First-principles data

compound	system	theory	remark	result
WO$_{2}$F$_{2}$* → WO$_{2}$F* + F* on O-precovered, Si-terminated tetragonal WSi$_{2}$(112) (4.8 O/nm²)	1.24 nm² cell	harmonic transition-state theory on r2SCAN+rVV10//rev-vdW-DF2	the same calculation in rev-vdW-DF2 missed its lab check on clean surfaces' barriers; the barrier may be too high, as the path starts above the reactants' lowest state; the saddle has no imaginary mode on a rigid slab; the surface itself rearranges; any barrier to entering the layer is left out	log10 of the reaction probability per collision from the gas (300 °C, if the layer doesn't block it) 0.0
dissociation of adsorbed CH$_{3}$CH$_{2}$I into adsorbed CH$_{3}$CHI and H on PF$_{3}$-precovered Rh(111) (3.0 PF$_{3}$ per nm²)	1.01 nm² cell	harmonic transition-state theory on r2SCAN+rVV10//rev-vdW-DF2	the same calculation in rev-vdW-DF2 missed its lab check on clean surfaces' barriers; the barrier may be too high, as the path starts above the reactants' lowest state; any barrier to entering the layer is left out; only an estimate, as no saddle converged; the slab's lower magnetic state isn't used; may be too fast, as any rise to the separated fragments isn't counted; a reactant or product has no intact minimum; further bonds break past the saddle	log10 of the reaction probability per collision from the gas (300 °C, if the layer doesn't block it) 0.0
formation of CH$_{3}$CHOH* and H* from CH$_{3}$CH$_{2}$OH* on the Mo(110) slab with Cp preadsorbed at a surface density of 2.3 nm⁻²	1.75 nm² cell	harmonic transition-state theory on rev-vdW-DF2	this method missed its lab check on clean surfaces' barriers; any barrier to entering the layer is left out	log10 of the reaction probability per collision from the gas (300 °C, if the layer doesn't block it) -4.0
the reaction Ti(CH3)2Cp2* → Ti(CH2)(CH3)Cp2* + H* on Si-terminated C54-TiSi2(111) precovered with 8.8 Cl per nm²	1.82 nm² cell	harmonic transition-state theory on rev-vdW-DF2	this method missed its lab check on clean surfaces' barriers; the barrier may be far too high, as the path may not begin at the reactant's lowest pose; the surface itself rearranges; counts from the reactant's rearranged layer; the top may be too high, as its layer is in a higher form than the reactant's; may include a further rebuilding of the surface; only an estimate, as no saddle converged; may be too fast, as any rise to the separated fragments isn't counted	log10 of the reaction probability per collision from the gas (300 °C, if the layer doesn't block it) -24.1
the reaction ScI3* → ScI2* + I* on Al/Sc-terminated Al3Sc(111) precovered with 16.4 Al per nm²	1.16 nm² cell	harmonic transition-state theory on RPBE//rev-vdW-DF2	the barrier may be too high, as the path starts above the reactants' lowest state; the saddle has no imaginary mode on a rigid slab; the surface itself rearranges; the saddle is mainly another motion than the bond's breaking; may be too fast, as any rise to the separated fragments isn't counted	log10 of the reaction probability per collision from the gas (300 °C) 0.0
the reaction Al(CH3)2Cl* → Al(CH3)Cl* + CH3* on Al-terminated RuAl(100) precovered with 2.5 (EtCp) per nm²	1.61 nm² cell	harmonic transition-state theory on RPBE//rev-vdW-DF2	the barrier may be too high, as the path starts above the reactants' lowest state; the saddle has no imaginary mode on a rigid slab; the layer rearranges into a higher form than its reference, and a lower one may exist; the search may have missed a lower arrangement of the layer; may be too fast, as any rise to the separated fragments isn't counted	log10 of the reaction probability per collision from the gas (300 °C, if the layer doesn't block it) -26.5
surface reaction NbCl$_{5}$* → NbCl$_{4}$* + Cl* over Si-terminated NbSi$_{2}$(10$\bar{1}$2) with a preadsorbed Cl density of 7.8 per nm²	1.53 nm² cell	harmonic transition-state theory on r2SCAN+rVV10//rev-vdW-DF2	the same calculation in rev-vdW-DF2 missed its lab check on clean surfaces' barriers; the layer has a lower arrangement that the search missed; the saddle has no imaginary mode on a rigid slab; the surface itself rearranges; the layer rearranges into a higher form than its reference, and a lower one may exist; may be too fast, as any rise to the separated fragments isn't counted	log10 of the reaction probability per collision from the gas (300 °C, if the layer doesn't block it) -25.0
reaction Zn(C2H5)2* → Zn(C2H5)* + C2H5* on Ru(0001) precovered with 3.1 Me-amd per nm²	1.59 nm² cell, Me-amd: N,N'-dimethylacetamidinate	harmonic transition-state theory on RPBE//rev-vdW-DF2	any barrier to entering the layer is left out; may be too fast, as any rise to the separated fragments isn't counted	log10 of the reaction probability per collision from the gas (300 °C, if the layer doesn't block it) -25.7
SiH$_{2}$I$_{2}$(ads) → SiHI$_{2}$(ads) + H(ads) on Si-terminated PtSi(011), axes b < a < c, at an Pt precoverage of 17.7 nm⁻²	1.58 nm² cell	harmonic transition-state theory on rev-vdW-DF2	this method missed its lab check on clean surfaces' barriers; the saddle is mainly another motion than the bond's breaking	log10 of the reaction probability per collision from the gas (300 °C) 0.0
the reaction Si3H8* → SiH3SiH2* + SiH3* on Si-terminated tetragonal MoSi2(112) precovered with 3.6 (Cp) per nm²	1.65 nm² cell	harmonic transition-state theory on RPBE//rev-vdW-DF2	the barrier may be too high, as the path starts above the reactants' lowest state; the layer rearranges into a higher form than its reference, and a lower one may exist; the search may have missed a lower arrangement of the layer	log10 of the reaction probability per collision from the gas (300 °C, if the layer doesn't block it) -31.5
MoO$_{2}$Cl$_{2}$(ads) → MoO$_{2}$Cl(ads) + Cl(ads) on Si-terminated Mo$_{3}$Si(110), N(CH$_{3}$)$_{2}$-precovered at 3.7 nm⁻²	1.35 nm² cell	harmonic transition-state theory on RPBE//rev-vdW-DF2	the layer rearranges into a higher form than its reference, and a lower one may exist; the search may have missed a lower arrangement of the layer; may be too fast, as any rise to the separated fragments isn't counted	log10 of the reaction probability per collision from the gas (300 °C, if the layer doesn't block it) -16.1
dissociation of adsorbed Al(CH$_{3}$)$_{2}$Cl into adsorbed Al(CH$_{3}$)$_{2}$ and Cl on Al/Ir-terminated IrAl(110) at a preadsorbed Ir coverage of 15.6 nm⁻²	1.02 nm² cell	harmonic transition-state theory on optB88-vdW//rev-vdW-DF2	the same calculation in rev-vdW-DF2 missed its lab check on clean surfaces' barriers; the barrier may be far too high, as the path may not begin at the reactant's lowest pose; may be too fast, as any rise to the separated fragments isn't counted	log10 of the reaction probability per collision from the gas (300 °C) 0.0